Calculated properties

We ran PBEsol on Hf_Ni in MnP-type nickel monosilicide (#62) (remark: not checked against measurements) and found that its relaxation volume is 14.6 Å^3, its dE_f/dε for biaxial strain in the (001) plane, tension positive is -147 meV/% and its formation energy change per unit tensile strain under [100] uniaxial stress is -48 meV/%.
When the V_Ru–N complex in RuAl (ruthenium monoaluminide) (#221) (nitrogen with 2 Al and 3 Ru in its coordination shell) is calculated with r²SCAN (remark: rough, from a coarse k-mesh), the relaxation volume is 5.5 Å^3.